Calculated properties

compound	space group	case	theory	remark	eQV_zz/h at the ⁷⁵As nucleus [MHz]	atomic spin population (Voronoi partitioning) [electrons]
zinc-blende GaAs	F-43m, no. 216	nearest-neighbor Si_Ga–O_As pair, charge +1, spin 1/2, about C1 symmetry, nucleus: As with 4 Ga at 2.44 to 2.46 Å, 2.46 Å from the atom with the most spin	DD-PBE0 on HSE06 geometries	this charge is never the stable one	-18.3	0.053